{"compound": "(101)-oriented α-cristobalite SiO2 with 4.9 × 10¹⁴ surface Si-CH3 groups/cm²", "system": "Xe atom (in FXe; bonded to F, and to C of the surface) of reacted XeF2 (split into CH3FXe (with CH3 from the slab, with no bond to the surface) and F (on Si)), surface coverage 0.61 nm⁻²", "method": "HSE06 ΔSCF on r²SCAN+rVV10 geometries", "remark": "not checked against measurements; other products may be lower", "core-level Xe 3d5/2 binding-energy shift (relative to Xe bonded to 2 F in gaseous XeF2) [eV]": -2.96}